Calculated properties

According to r²SCAN, the 90° Shockley partial in cubic AlAs (F-43m) (Burgers vector 1/6⟨112⟩, line along ⟨110⟩, glide plane (111), core structure: glide set, with the single-period reconstruction, dipole array with cores 20 Å apart) (remark: the same calculation in HSE06 missed its lab check; the cell has little or no gap, so it may not be converged; bands overlap or are partly filled) has a highest occupied electronic state of the two cores, referenced to the bulk valence band edge (bulk E_g = 1.81 eV) of 0.71 eV and a lowest unoccupied state above the bulk valence band maximum, over both dislocation cores, for a bulk band gap of 1.81 eV of 0.70 eV. At the HSE06 on r2SCAN geometries level, the Lomer edge dislocation in cubic C (Fd-3m) (Burgers vector 1/2⟨110⟩, line along ⟨110⟩, glide plane (001), core structure: 5/7 ring, dipole array with cores 12 Å apart) (remark: this method missed its lab check; the crystal between the cell's cores is strongly sheared) shows an E_HOMO − E_VBM(bulk), with bulk E_g = 5.29 eV of 0.03 eV and a lowest unoccupied state above the bulk valence band maximum, for a bulk band gap of 5.29 eV of 4.49 eV. At the r²SCAN level, the Frank partial of vacancy type in cubic ZnS (F-43m) (b = 1/3⟨111⟩, line direction ⟨110⟩, stacking fault on (111), lowest-energy core structure found, dislocation dipole array with core separation 19 Å) (remark: the same calculation in HSE06 missed its lab check) shows a highest occupied electronic state of the two cores, referenced to the bulk valence band edge (bulk E_g = 2.71 eV) of 0.71 eV and a lowest unoccupied state above the bulk valence band maximum, over both dislocation cores, for a bulk band gap of 2.71 eV of 2.47 eV. According to HSE06 on r2SCAN geometries, the perfect 60° dislocation in cubic BAs (F-43m) (Burgers vector 1/2⟨110⟩, line along ⟨110⟩, glide plane (111), core structure: glide set, with a 5/7 ring and a single period, dipole array with cores 17 Å apart) (remark: this method missed its lab check; the cell has little or no gap, so it may not be converged; bands overlap or are partly filled) has a highest occupied electronic state of the two cores, referenced to the bulk valence band edge (bulk E_g = 1.84 eV) of 0.77 eV and a lowest unoccupied state above the bulk valence band maximum, over both dislocation cores, for a bulk band gap of 1.84 eV of 0.77 eV. At the r²SCAN level, the perfect 60° dislocation in cubic InAs (F-43m) (Burgers vector 1/2⟨110⟩, line along ⟨110⟩, glide plane (111), core structure: glide set, with a 5/7 ring and a single period, dipole array with cores 21 Å apart) (remark: the same calculation in HSE06 missed its lab check; the cell has little or no gap, so it may not be converged) shows a highest occupied electronic state of the two cores, referenced to the bulk valence band edge (bulk E_g = 0.08 eV) of 0.16 eV and a lowest unoccupied state above the bulk valence band maximum, over both dislocation cores, for a bulk band gap of 0.08 eV of 0.21 eV. At the r²SCAN level, the Frank partial of interstitial type in cubic Ge (Fd-3m) (Burgers vector 1/3⟨111⟩, line along ⟨110⟩, fault plane (111), core structure: 5/7 ring, with every atom fourfold, dipole array with cores 20 Å apart) (remark: the same calculation in HSE06 missed its lab check; the cell has little or no gap, so it may not be converged; bands overlap or are partly filled) shows an E_HOMO − E_VBM(bulk), with bulk E_g = 0.34 eV of 0.04 eV and a lowest unoccupied state above the bulk valence band maximum, for a bulk band gap of 0.34 eV of 0.03 eV. According to r²SCAN, the perfect screw dislocation in cubic SiC (F-43m) (Burgers vector 1/2⟨110⟩, line along ⟨110⟩, core structure: shuffle set, in the middle of a six-membered ring, dipole array with cores 15 Å apart) (remark: the same calculation in HSE06 missed its lab check) has an E_HOMO − E_VBM(bulk), with bulk E_g = 1.72 eV of 0.31 eV and a lowest unoccupied state above the bulk valence band maximum, for a bulk band gap of 1.72 eV of 1.66 eV. At the r²SCAN level, the perfect screw dislocation in cubic AlSb (F-43m) (Burgers vector 1/2⟨110⟩, line along ⟨110⟩, core structure: shuffle set, in the middle of a six-membered ring, dipole array with cores 21 Å apart) (remark: the same calculation in HSE06 missed its lab check) shows an E_HOMO − E_VBM(bulk), with bulk E_g = 1.52 eV of 0.22 eV and a lowest unoccupied state above the bulk valence band maximum, for a bulk band gap of 1.52 eV of 1.06 eV. At the dielectric-dependent r2SCAN hybrid on r2SCAN geometries level, the perfect 60° dislocation in cubic GaSb (F-43m) (Burgers vector 1/2⟨110⟩, line along ⟨110⟩, glide plane (111), core structure: Ga core: glide set, with a 5/7 ring and a single period; Sb core: glide set, with a 5/7 ring and its core atoms paired along the line, dipole array with cores 21 Å apart) (remark: the same calculation in HSE06 missed its lab check) shows a highest occupied electronic state of the two cores, referenced to the bulk valence band edge (bulk E_g = 0.7 eV) of 0.14 eV and a lowest unoccupied state above the bulk valence band maximum, over both dislocation cores, for a bulk band gap of 0.7 eV of 0.45 eV. At the HSE06 on r2SCAN geometries level, the 30° Shockley partial in cubic GaAs (F-43m) (Burgers vector 1/6⟨112⟩, line along ⟨110⟩, glide plane (111), core structure: glide set, with its core atoms paired along the line, dipole array with cores 19 Å apart) (remark: this method missed its lab check) shows a highest occupied electronic state of the two cores, referenced to the bulk valence band edge (bulk E_g = 1.36 eV) of 0.12 eV and a lowest unoccupied state above the bulk valence band maximum, over both dislocation cores, for a bulk band gap of 1.36 eV of 1.27 eV. At the HSE06 on r2SCAN geometries level, the 30° Shockley partial in cubic ZnTe (F-43m) (1/6⟨112⟩(111) slip system, line along ⟨110⟩, most stable core structure found, dipole array with a core–core distance of 21 Å) (remark: this method missed its lab check) shows a highest occupied electronic state of the two cores, referenced to the bulk valence band edge (bulk E_g = 2.24 eV) of 0.50 eV and a lowest unoccupied state above the bulk valence band maximum, over both dislocation cores, for a bulk band gap of 2.24 eV of 2.08 eV. At the dielectric-dependent r2SCAN hybrid on r2SCAN geometries level, the basal 30° Shockley partial in hexagonal GaN (P6_3mc) (Burgers vector 1/3⟨1-100⟩, line along ⟨11-20⟩, glide plane (0001), core structure: Ga core: glide set, with its core atoms paired along the line; N core: glide set, unreconstructed, dipole array with cores 15 Å apart) (remark: the same calculation in HSE06 missed its lab check; the cell has little or no gap, so it may not be converged) shows a highest occupied electronic state of the two cores, referenced to the bulk valence band edge (bulk E_g = 3.7 eV) of 1.29 eV and a lowest unoccupied state above the bulk valence band maximum, over both dislocation cores, for a bulk band gap of 3.7 eV of 2.39 eV. At the r²SCAN level, the perfect basal screw dislocation in hexagonal InN (P6_3mc) (Burgers vector 1/3⟨11-20⟩, line along ⟨11-20⟩, core structure: glide set, reconstructed with a double period, dipole array with cores 17 Å apart) (remark: the same calculation in HSE06 missed its lab check; a filled level lies in the conduction band, which a lone core would probably empty) shows an E_HOMO − E_VBM(bulk), with bulk E_g = 0.08 eV of 0.42 eV and a lowest unoccupied state above the bulk valence band maximum, for a bulk band gap of 0.08 eV of 0.60 eV. At the HSE06 on r2SCAN geometries level, the 30° Shockley partial in cubic BN (F-43m) (1/6⟨112⟩(111) slip system, line along ⟨110⟩, most stable core structure found, dipole array with a core–core distance of 12 Å) (remark: this method missed its lab check; the cell has little or no gap, so it may not be converged; an electronic state is unsure; bands overlap or are partly filled) shows a highest occupied electronic state of the two cores, referenced to the bulk valence band edge (bulk E_g = 5.79 eV) of 2.22 eV and a lowest unoccupied state above the bulk valence band maximum, over both dislocation cores, for a bulk band gap of 5.79 eV of 2.22 eV. According to HSE06 on r2SCAN geometries, the threading screw (c-type) dislocation in hexagonal AlN (P6_3mc) (Burgers vector [0001], line along [0001], core structure: double 6 ring, with bonds between like atoms, dipole array with cores 19 Å apart) (remark: this method missed its lab check) has an E_HOMO − E_VBM(bulk), with bulk E_g = 5.59 eV of 2.91 eV and a lowest unoccupied state above the bulk valence band maximum, for a bulk band gap of 5.59 eV of 5.28 eV. At the dielectric-dependent r2SCAN hybrid on r2SCAN geometries level, the perfect screw dislocation in cubic ZnSe (F-43m) (Burgers vector 1/2⟨110⟩, line along ⟨110⟩, core structure: shuffle set, in the middle of a six-membered ring, dipole array with cores 20 Å apart) (remark: the same calculation in HSE06 missed its lab check) shows an E_HOMO − E_VBM(bulk), with bulk E_g = 2.83 eV of 0.14 eV and a lowest unoccupied state above the bulk valence band maximum, for a bulk band gap of 2.83 eV of 2.66 eV.